Calculated properties

| Formula | Symmetry | Case | Functional | Remark | Substitution energy [eV] |
|---|---|---|---|---|---|
| Ag₂I₆Te | - | bismuth-for-tellurium substitution (Bi_{Te}) in a sheet, 1 in every 4 substituted | PET-OMat-S (machine-learned potential) | - | -1.13 |
| La7Zr | Fm-3m | Lu substituting for La (next to 12 La), 1 in 28 | DFT-PBEsol | doubtful | 0.11 |
| Cu₄HfZn₄ | I4/mmm, #139 | gallium-for-zinc substitution (Ga_{Zn}), 1 in every 12 substituted | DFT (LDA) | doubtful: it includes the strain energy of another functional's geometry | -0.13 |
| SeS (selenium monosulfide) | P2₁2₁2₁, #19 | arsenic-for-sulfur substitution (As_{S}) (site 2 of 2), 1 in every 16 substituted | r²SCAN+D3(BJ)-ATM | doubtful: it includes the strain energy of another functional's geometry | 0.60 |
| L21 AlCo₂Ta | - | zinc-for-cobalt substitution (Zn_{Co}), 1 in every 16 substituted | DFT-PBEsol | - | 1.27 |
| CaPd6As4 | P-6m2 | Zn substituting for As (9-fold site), 1 in 12 | vdW-DF3-opt2 | - | -0.74 |
| alpha′-Ag₃In | - | strontium-for-silver substitution (Sr_{Ag}), 1 in every 24 substituted | PET-OMat-S (machine-learned potential) | - | -0.16 |
| CaLaPt4In2 | P-6m2 | Pd substituting for Pt (next to 3 Ca, 3 In, 1 La and 4 Pt), 1 in 16 | MACE-MPA-0 (machine-learned potential) | - | 0.06 |
| Al₄AuRu₃ | Pmmm, #47 | gallium-for-aluminum substitution (Ga_{Al}) (next to 6 Al and 8 Ru), 1 in every 16 substituted | r²SCAN+SOC | doubtful: it includes the strain energy of another functional's geometry | 0.86 |
| Al6As5Sb | Pmm2 | Si substituting for Al (site 1 of 4), 1 in 12 | PET-OMat-S (machine-learned potential) | - | 1.32 |
| As₃Ga₈P₅ | P3m1, #156 | germanium-for-gallium substitution (Ge_{Ga}) (site 2 of 8), 1 in every 24 substituted | DFT-r2SCAN | - | 1.81 |
| AgCuSi₂Sr | I4̄m2, #119 | platinum-for-silver substitution (Pt_{Ag}), 1 in every 5 substituted | DFT (LDA) | doubtful: it includes the strain energy of another functional's geometry | -1.62 |
| Al₃HfPd₄ | R3̄m, #166 | tantalum-for-hafnium substitution (Ta_{Hf}), 1 in every 4 substituted | DFT-PBEsol | - | 1.36 |
| In₄NiPd | Fmmm, #69 | magnesium-for-indium substitution (Mg_{In}), 1 in every 16 substituted | DFT-r2SCAN | - | -0.25 |
| S₃SeSnZr | C2/m, #12 | antimony-for-tin substitution (Sb_{Sn}) (next to 4 S and 2 Se), 1 in every 4 substituted | PET-OMAD-S+D3(BJ) (machine-learned potential) | - | 0.59 |
| HfSe₃ (hafnium triselenide) | P2₁/m, #11 | magnesium-for-hafnium substitution (Mg_{Hf}), 1 in every 8 substituted | MS0 | doubtful: it includes the strain energy of another functional's geometry | 3.26 |